Computed values

With DFT-PBE, we obtain for a (001)-cut slab of Al2Co (thickness ~8 Å, Ru replacing the outermost Al atoms) a net magnetization of 0.95 Bohr magnetons per atom.